| formula | system | method | remark | shortest Ni–Si bond length between adsorbate and surface [Å] | minimum Ni-Ni bond length between adsorbate and surface [Å] | shortest Cl–Ni bond length between adsorbate and surface [Å] | shortest Cl–Si bond length between adsorbate and surface [Å] | longest nickel-chlorine bond length in the adsorbate [Å] |
|---|---|---|---|---|---|---|---|---|
| adsorbed NiCl2 on NiSi(111) (mixed Ni/Si termination, H precoverage 2.6 nm⁻²) | in-plane cell area 1.16 nm² | rev-vdW-DF2 | the layer rearranges into a higher form than its reference, and a lower one may exist; it may split as it lands | 2.30 | 2.52 | 2.34 | 2.17 | 2.38 |